Simulation summary

natively oxidized Cu (modeled by Cu₂O(100), 5.6 μ-OH/nm²) vs amorphous SiO₂ (4.1 OH/nm²), initial uptake of tricarbonyl(trimethylenemethane)ruthenium after the inhibitor butanethiol (100 Pa; a layer with a one-molecule gap in each cell wherever it stays), P_prec = 10 Pa by transition-state theory on rev-vdW-DF2//r²SCAN+rVV10 (no better than guessing on published processes) (remark: this method missed its lab check on sticking probabilities; first steps on ideal surfaces, not a film's selectivity; one patch of a glass that a learned potential made; the reference surface relaxed to a lower form; the slab has a lower form; this approach missed its lab check on selectivity; uptake on oxidised Cu may be too low) => lg of the uptake rate on surface-oxidised Cu relative to that on SiO₂, at 150 °C -40.4